Simulation summary

crystal & space group & method & mean on-site force constant Φii of Zr [N/m] & mean on-site force constant Φii of Nb [N/m] & mean on-site force constant Φii of P [N/m] & mean on-site force constant Φii of O [N/m] \\
\hline
ZrNb(PO4)3 & R3c & DFT-r2SCAN & 424 & 548 & 1003 & 358 \\